At the r²SCAN level, LaZnIn in P63mc shows an energy of formation of -0.60 eV per atom.